DFT results

Compound  Space group  System  Theory  Remark  Result
clean (111) surface of iridium  -  reaction aniline → C6H6N* + H* (by C-H scission), 1.02 nm² cell  r2SCAN+rVV10  this method missed its lab check on barriers  activation energy Ea referenced to the adsorbed state 1.34 eV; apparent barrier (transition state vs. separated reactants) -1.58 eV
Si0.5Ge0.5(100), with OH on each dimer's Si and H on its Ge, on alternate sides of the row  -  O atom (in C5H8O2; bonded to H and C; donating an H bond to O) of reacted acetylacetone (enol) (inserted into a surface Ge-Si bond), coverage 0.82 per nm²  r2SCAN on r2SCAN+rVV10 geometries  one random arrangement of the alloy; other products may be lower  ground-state Bader charge of O -1.24 e; net Bader charge of the core-ionized oxygen atom, core-hole charge included -0.74 e; Bader electrons gained by the adsorbate upon core-hole creation (overestimates the charge transfer) 0.22
pyridine adsorbed on bare GaN(10-10)  -  coverage 1.01 per nm², intact  r2SCAN+rVV10  -  shortest bond from adsorbate N to surface Ga 2.07 Å; largest C-N bond length change, adsorbed minus free molecule 0.010 Å
addition reaction RuOF4 + H2 → RuH(OH)F4 in the gas phase  -  -  r2SCAN-D4//ωB97X-D3(BJ) (ωB97X-V for some structures)  not checked against measurements; spin-contaminated; a species has a lower, rearranged form  ΔH_rxn at 298 K 67.0 kJ mol⁻¹
HfSiO4  I41/amd  vacancy of Hf, in its lowest form at each charge  r2SCAN  not checked against measurements  (0/2−) transition level above the valence band 0.84 eV; pressure derivative of the (0/-2) level position above the valence-band maximum 14 meV/GPa; linear pressure coefficient of E_CBM − ε(0/-2) 11 meV/GPa
amorphous Al2O3 film surface with an areal OH density of 7.2/nm²  -  reaction MoF6 → MoF5* + F* at a full inhibitor layer of butylphosphonic acid (bound by BuPO3H2 + OH* → PC4H10O3* + H2O; 5.4 per nm²), 1.11 nm² cell, gas at 10 Pa  transition-state theory on r2SCAN+rVV10  not checked against measurements; from a constrained structure, not a true saddle; one patch of a glass that a learned potential made; the reference layer relaxed to a lower form; the slab has a lower form; with estimated vibrations  log10 of the frequency factor for reaction of the adsorbed molecule in s⁻¹ at 400 °C 10.3; log10 of the first-order rate constant for reaction of the adsorbed species, in s⁻¹, at 400 °C -30.2
gas-phase reaction Cu(iPr-amd) → CuH + CH3CH(CH3)NC(CH3)NC(CH3)CH3  -  iPr-amd: N,N'-diisopropylacetamidinate  transition-state theory on ωB97M-V//PBE0-D3(BJ) with Lindemann falloff  this method missed its lab check on main-group rates; the saddle lies below the separated products  log10(k/s⁻¹) at 300 °C and 100 Pa N2 5.8
*Zn(C2H5)Cl → *Zn(C2H5) + *Cl over Co(0001)  -  -  harmonic transition-state theory on optB88-vdW//rev-vdW-DF2  the same calculation in rev-vdW-DF2 missed its lab check on barriers; no saddle, as the path falls straight to the products; a reactant or product has no intact minimum  log10 of the reverse rate coefficient in s⁻¹ per surface site at 300 °C, for unit coverages of the reacting species 8.6